Calculated properties

[LAK ΔSCF on r2SCAN geometries] amorphous gallium-zinc oxide (1:2 Ga:Zn), nearest metal to an H on metal at interstitial H (charge -1) (remark: not checked against measurements; a learned potential made the glass; some sites include a lasting rearrangement of the glass; most sites probably have a lower form): Ga 2p ΔBE spread (1σ over the 7 selected sites that are Ga) = 0.21 eV, Zn 2p ΔBE spread (1σ over the 22 selected sites that are Zn) = 0.26 eV
[BEEF-vdW on rev-vdW-DF2 geometries] adsorbate-free Ru(10-10) surface, ordered monolayer of the thiol C12H26S (R-SH → RS* + ½ H2, R = dodecyl), 3.49 molecules/nm², 2 per cell (remark: this kind of calculation missed its lab check; such changes were mostly too negative): work function difference (coated minus uncoated) = -1.26 eV
[RPBE//r2SCAN+rVV10] SnF4(001), ligand transfer F* + SiCl3(CH3) → Cl* + SiFCl2(CH3), which hands Cl to a top Sn atom (originally bonded to 6 F), surface unit cell of 1.65 nm² (remark: not checked against measurements): adsorption energy before reaction (negative if bound) = 0.45 eV, reaction energy from the separated reactants to the separated products = -0.66 eV, ΔE_rxn (separated reactants → adsorbed products, before desorption) = -0.42 eV, product desorption energy = -0.23 eV
[hybrid DFT (HSE06)] CuAu-I ordered In0.5Ga0.5As (P-4m2), hydrogen-sulfur pair (H_i–S_As), chemically ordered alloy, most stable configuration at every charge state (remark: the pair may not be bound; not checked against measurements): ε(0/2+) − E_v = 0.29 eV, pressure coefficient of the (+2/0) transition level relative to the valence band maximum = -33 meV/GPa, ∂(E_CBM − ε(+2/0))/∂P = 136 meV/GPa
[ωB97M-V/SMD//B3LYP-D4] Si–O bond cleavage in SiF3-OSi(OH)3 (a cluster model of SiO2) by HF2⁻ in aqueous solution, cluster-continuum, 1 added explicit waters, etchant at 1 M, addition–elimination via an adduct (remark: this method missed its lab check; with so few waters the barrier may be far off): gas-phase electronic term ΔE‡_gas of the Gibbs energy of activation at 25 °C = 148.5 kJ/mol, continuum solvation contribution to ΔG‡ at 25 °C = -126.5 kJ/mol, ΔZPE‡ at 25 °C = 3.8 kJ/mol, thermal enthalpy contribution to the Gibbs free energy of activation at 25 °C = -3.7 kJ/mol, entropic component of the activation free energy (−TΔS, 25 °C) = 10.3 kJ/mol
[DD-PBE0 on HSE06 geometries] 4H-SiC (P6_3mc), silver substituting for silicon (AgSi), 4H polytype, charge -2, spin 1/2, on the hexagonal site of Si, about C1 symmetry, nucleus: C with 3 Si at 1.81 to 1.84 Å and 1 Ag at 2.15 Å, with the most spin: ¹³C Fermi contact term a = 33.5 MHz, dipolar ¹³C hyperfine coupling constant T (A∥ = a_iso + 2T) = 28.6 MHz, Voronoi atomic spin population ρ = 0.291 electrons
[r2SCAN on HSE06 geometries] C (Fd-3m), substitutional iron dopant (FeC), charge +1, spin 1/2, about D2d symmetry, nucleus: Fe with 4 C at 1.75 Å, part of the defect and with the most spin (remark: transition-metal guests' couplings missed their lab check; the orbital term is left out, and may be large): isotropic hyperfine constant a of iron-57 = 4.48 MHz, axial component T of the ⁵⁷Fe hyperfine tensor (A∥ = a_iso + 2T) = 19.3 MHz
[optB88-vdW on rev-vdW-DF2 geometries] bare β-Ga2O3(010), ordered monolayer of the phosphonic acid C18H39O3P (R-PO(OH)2 → RPO3H* + H*, R = octadecyl, H* on a surface anion) (remark: this kind of calculation missed its lab check; at one density or more, protons moved, so the layer isn't quite the equation's product; at one density or more, includes a rearrangement of the surface): most favourable monolayer density in terms of energy per molecule (of 1.46, 2.91 and 4.37) = 1.46 molecules/nm²
[r2SCAN+rVV10] hydroxylated α-cristobalite SiO2(101) (single silanols, 4.9 OH/nm²), reaction O-Sn(iPr)(NMe2)2* + H2O → O-Sn(iPr)(NMe2)(OH)* + HNMe2 (co-reactant's ligand exchange; following O-H* + Sn(iPr)(NMe2)3 → O-Sn(iPr)(NMe2)2* + HNMe2; the grafted Sn is bonded to one O of the surface), 1.63 nm² surface cell (remark: not checked against measurements): reactant adsorption energy (negative if bound) = -0.71 eV, reaction energy from separated reactants to separated products = -0.13 eV, energy of the separated products relative to the separated reactants for the best site identified = -0.36 eV, energy of the adsorbed products relative to the separated reactants, prior to desorption = -0.87 eV, desorption energy of the gas-phase product = 0.74 eV
[PBEsol ΔSCF on r2SCAN+rVV10 geometries] bare monoclinic ZrO2(-111), Si atom (bonded to 3 H and N, and to O of the surface) of intact adsorbed SiH3(NiPr2), coverage 0.75 per nm² (remark: not checked against measurements): Si 2p3/2 core-electron binding energy shift (ΔCEBE) relative to Si attached to 3 H and N in an isolated SiH3(NiPr2) molecule = -0.59 eV
[HISS + one-dimensional multiphonon theory with HSE06 coupling] HfZrO4 (Pc), C on O's site, on the O site with 1 Hf + 2 Zr neighbours at a mean 2.11 Å, net spin 1 μB at charge +1 and 0 μB at charge 0, in a metastable form at charge +1 (remark: one charge is never the lowest (negative U); other routes probably dominate; depends on where the coupling is taken; such values missed their lab check badly, and real capture can be far faster): σ_n (direct multiphonon, 300 K, q = +1) = 2.5e-20 cm²
[a mean-field microkinetic model on optB88-vdW//rev-vdW-DF2 (worse than guessing on published processes)] thermal ALD of MoSi2 on Si-terminated hexagonal MoSi2(10-11) from MoCl5, then Si3H8, doses: 10 Pa for 2 s then 100 Pa for 10 s, with 5 s purges (remark: this model missed its lab check; some by-products' volatility is assumed; saturation is unsure, as dense layers rebuild the surface; etching; that may be false, as this functional puts deposition too far uphill; the amount may depend on the film's assumed reach): net Mo GPC at 300 °C = -0.48 atoms/nm², net Si GPC at 300 °C = -0.96 atoms/nm², net Mo GPC at 400 °C = -5.0 atoms/nm², net Si GPC at 400 °C = -10 atoms/nm²